DFT results

| compound | case | theory | remark | result |
|---|---|---|---|---|
| F-terminated amorphous HfO₂ (6.7 F nm⁻²) | reaction HfCl4 → HfCl3* + Cl*, 10 Pa gas pressure, 1.19 nm² cell | transition-state theory on r2SCAN+rVV10 | this method missed its lab check on sticking probabilities; a lower path may exist; an unconfirmed saddle; includes a rearrangement of the surface; one patch of a glass that a learned potential made; the saddle may be that of another motion; the slab has a lower form; with estimated vibrations | activation energy of the reaction from the adsorbed state, from the local Arrhenius slope at 250 °C 0.52 eV; lg(A/s⁻¹) for the forward reaction of the adsorbed reactant, T = 250 °C 12.8; common logarithm of the forward reaction rate coefficient (per second, from the adsorbed state) at 250 °C 7.7; log10 of the site-normalised forward rate (s⁻¹) at 250 °C, reverse step neglected 4.1 |
| Cu(100) + ½ ML Cl (4-fold hollow, c(2×2)) | reaction MoO2Cl2 → MoO2Cl2 (which only trades Cl with the surface, and is left with no bond to it), 10 Pa gas pressure, 1.01 nm² cell | transition-state theory on r2SCAN+rVV10 | this method missed its lab check on sticking probabilities; a higher saddle may lie on the way; a product has no bond to the surface, and might desorb; the saddle may be that of another motion | log10(k_rev/s⁻¹) at 250 °C 5.6 |
| Pt (111), bare | reaction [C4H7O]* + Ru(tmm)(CO)3 → [C4H7O]Ru(tmm)(CO)2* + CO (Ru(tmm)(CO)3 = tricarbonyl(trimethylenemethane)ruthenium) at a full inhibitor layer of butanal (bound by butanal → C4H7O* + ½ H2; 5.4 per nm²), less one molecule per cell,, 10 Pa gas pressure, 1.67 nm² cell | transition-state theory on r2SCAN+rVV10 | not checked against measurements; an unconfirmed saddle; the reference layer relaxed to a lower form; with estimated vibrations | lg(A/s⁻¹) for the forward reaction of the adsorbed reactant, T = 250 °C 11.8 |
| Ru (0001), bare | reaction [C4H9S]* + AlH3(NMe3) → H* + [C4H9S]AlH2(NMe3)* (AlH3(NMe3) = trihydrido(trimethylamine)aluminium) at a full inhibitor layer of butanethiol (bound by BuSH → C4H9S* + ½ H2; 5.7 per nm²), less one molecule per cell,, 10 Pa gas pressure, 1.57 nm² cell | transition-state theory on rev-vdW-DF2//r2SCAN+rVV10 | not checked against measurements; a higher saddle may lie on the way; an upper limit; other bonds change too; with estimated vibrations | lg(r_net / s⁻¹) per site, competing pathways excluded, T = 150 °C 4.4; lg(r_net / s⁻¹) per site, competing pathways excluded, T = 250 °C 4.4; lg(r_net / s⁻¹) per site, competing pathways excluded, T = 350 °C 3.9 |
| Co (0001), bare | reaction Ru(PhEt)(Et-chd) → Ru(PhEt)* + Et-chd* (Ru(PhEt)(Et-chd) = (1-ethyl-1,4-cyclohexadiene)(ethylbenzene)ruthenium), 10 Pa gas pressure, 1.47 nm² cell | transition-state theory on optB88-vdW//r2SCAN+rVV10 | r2SCAN+rVV10 missed its lab check on sticking probabilities; crowded by its periodic images; from a constrained structure, not a true saddle; the adsorbed molecule has a nearly broken bond; with estimated vibrations | lg(r_net / s⁻¹) per site, competing pathways excluded, T = 150 °C 2.7; lg(r_net / s⁻¹) per site, competing pathways excluded, T = 250 °C 4.1; lg(r_net / s⁻¹) per site, competing pathways excluded, T = 350 °C 4.1; lg(r_net / s⁻¹) per site, competing pathways excluded, T = 450 °C 4.0 |
| TiN(111), with a full layer of O in the places of the next N, and H on one O in three | reaction O-H* + WCl5 → O-WCl4* + HCl, 0.93 nm² cell, gas at 10 Pa | transition-state theory on rev-vdW-DF2//r2SCAN+rVV10 | this method missed its lab check on sticking probabilities; a lower path may exist; crowded by its periodic images; includes a surface proton's move; other bonds change too; the adsorbed molecule is an ion | lg(r_net / s⁻¹) per site, competing pathways excluded, T = 150 °C 0.3; lg(r_net / s⁻¹) per site, competing pathways excluded, T = 250 °C 0.2; lg(r_net / s⁻¹) per site, competing pathways excluded, T = 350 °C 0.0; lg(r_net / s⁻¹) per site, competing pathways excluded, T = 450 °C -0.1 |
| amorphous Al2O3 with 7.2 OH per nm², carrying the product of O-H* + MoCp2H2 → O-MoH2(C5H5)* + CpH | reaction MoH2(C5H5)* + H2 → MoH3* + CpH, supercell area of 1.11 nm² | optB88-vdW//r2SCAN+rVV10 | not checked against measurements; a lower path may exist; a spin crossing wasn't calculated; one patch of a glass that a learned potential made; the slab has a lower form | surface reaction barrier starting from the adsorbed state 1.37 eV; ETS relative to the separated reactants 1.24 eV |
| amorphous SiO₂ with 4.1 OH/nm² | reaction O-H* + Ru(EtCp)2 → O-Ru(EtCp)* + EtCpH (Ru(EtCp)2 = bis(ethylcyclopentadienyl)ruthenium) at a full inhibitor layer of (dimethylamino)dimethyl(3,3,3-trifluoropropyl)silane (bound by SiMe2(C2H4CF3)(NMe2) + H* → SiC5H10F3* + C2H7N; 2.1 per nm²), less one molecule per cell,, 10 Pa gas pressure, 1.45 nm² cell | transition-state theory on rev-vdW-DF2//r2SCAN+rVV10 | not checked against measurements; one patch of a glass that a learned potential made; the slab has a lower form; with estimated vibrations | EA (Arrhenius) for volatile product desorption at 250 °C 1.25 eV; log10 k in s⁻¹ for the product desorption step at 250 °C 8.5 |
| bare TaN(100) (cubic, distorted) | (2,4-dimethylpentadienyl)(ethylcyclopentadienyl)ruthenium adsorbed, supercell area of 1.54 nm² | RPBE//r2SCAN+rVV10 | not checked against measurements; crowded by its periodic images; its electronic state is in doubt; the adsorbed molecule has a nearly broken bond; the ideal slab's distortion is peculiar to this cell | non-dissociative adsorption energy (negative if bound) 0.32 eV |
| bare W(110) | reaction MoCl5 → MoCl4* + Cl* at a full inhibitor layer of acetone (bound by acetone → C3H5O* + ½ H2; 4.7 per nm²), 1.48 nm² cell, gas at 10 Pa | transition-state theory on optB88-vdW//r2SCAN+rVV10 | not checked against measurements; a product has no bond to the surface, and might desorb; an unconfirmed saddle; each molecule is taken to wait as the bound ion; the adsorbed precursor is ionized, so this holds only at about one per cell; the inhibitors move aside, over an unknown barrier; the product can fall back, so it assumes a further step that takes 1 s; with estimated vibrations | lg(r_net / s⁻¹) per site, competing pathways excluded, T = 250 °C -4.6; lg(r_net / s⁻¹) per site, competing pathways excluded, T = 400 °C -4.5; lg(r_net / s⁻¹) per site, competing pathways excluded, T = 550 °C -6.1 |
| amorphous MoO3 with 4.1 OH per nm² (a model of molybdenum's native oxide) | HfCl4 adsorbed on a full inhibitor layer of bis(dimethylamino)dimethylsilane (bound by SiMe2(NMe2)2 + H* → SiC4H12N* + C2H7N; 2.0 per nm²), less one molecule per cell,, 1.46 nm² cell | optB88-vdW//r2SCAN+rVV10 | not checked against measurements; one patch of a glass that a learned potential made | non-dissociative adsorption energy (negative if bound) -1.27 eV |
| hydroxylated wurtzite ZnO(0001), with 5.6 bridging OH per nm² | reaction SiMe3(NMe2) → SiMe3* + NMe2* (SiMe3(NMe2) = (dimethylamino)trimethylsilane), 1.08 nm² cell, gas at 10 Pa | transition-state theory on HSE06-D3(BJ)//r2SCAN+rVV10 | r2SCAN+rVV10 missed its lab check on sticking probabilities; a lower path may exist; an unconfirmed saddle; other bonds change too; the polar slab has an unscreened field; the saddle may be that of another motion; with estimated vibrations | log10(k_rev/s⁻¹) at 250 °C -4.1 |
| Mo (110), bare | reaction AlCl3 → AlCl* + Cl* + Cl* at a full inhibitor layer of aniline (bound by aniline → C6H6N* + ½ H2; 2.6 per nm²), less one molecule per cell,, supercell area of 1.54 nm² | r2SCAN+rVV10 | - | shorter reacting Al–Cl bond distance at the saddle point 2.30 Å; d_long(Al-Cl) of the reacting pairs at the TS 2.36 Å; dTS(Al–Mo), reacting atoms 3.26 Å; dTS(Cl–Mo), reacting atoms 2.72 Å |
| Si0.5Ge0.5(100)-(2×1), with one H on each dimer atom | reaction Si-H* + Hf(NMe2)4 → Si-NMe2* + HfH(NMe2)3 (Hf(NMe2)4 = tetrakis(dimethylamido)hafnium), 1.22 nm² cell, gas at 10 Pa | transition-state theory on optB88-vdW//r2SCAN+rVV10 | r2SCAN+rVV10 missed its lab check on sticking probabilities; an approximate top, which may be no true saddle; one random arrangement of the alloy; with estimated vibrations | common logarithm of the forward reaction rate coefficient (per second, from the adsorbed state) at 250 °C 4.3 |
| amorphous Si₃N₄ slab terminated by F (4.3 per nm²) and NH (4.3 per nm²) | tetrakis(tert-butoxo)hafnium adsorbed, 10 Pa gas pressure, 1.16 nm² cell | transition-state theory on rev-vdW-DF2//r2SCAN+rVV10 | not checked against measurements; crowded by its periodic images; one patch of a glass that a learned potential made; the slab has a lower form | common logarithm of the fraction of sites occupied by the intact molecule at equilibrium at 250 °C, disregarding reactions -7.1 |